First-principles data

1. Li3CaCuTe3(11-20) surface (R3m, No. 160): r2SCAN+rVV10 surface energy 0.53 J/m²
2. lithium tetrahydroborate (Pnma, No. 62): HSE06 hybrid DFT calculated E_gap 8.43 eV